With r2SCAN+rVV10, we obtain for HfAsPS₂ (space group No. 160) a mass density of 4.98 g/cm3, a formation energy ΔE_cp relative to the most competing phases of 53 meV atom⁻¹ and a cohesion energy of 4.92 eV/atom.
With r²SCAN, we obtain for Au₃Lu₃Sb₄ (space group No. 220) a mass density of 11.34 g/cm3, a formation energy ΔE_cp relative to the most competing phases of -11 meV atom⁻¹ and a cohesion energy of 4.13 eV/atom.
With r²SCAN, we obtain for CsBO2 (space group Cmc21) a mass density of 3.97 g/cm3, a formation energy ΔE_cp relative to the most competing phases of 43 meV atom⁻¹ and a cohesion energy of 5.52 eV/atom. Experimentally, CsBO2 (cubic) has a density of 3.7 g/cm³ (approximate).
With GGA-PBE, we obtain for CsNbF6 (space group Fm-3m) a mass density of 2.30 g/cm3, a formation energy ΔE_cp relative to the most competing phases of 3 meV atom⁻¹ and a cohesion energy of 5.03 eV/atom.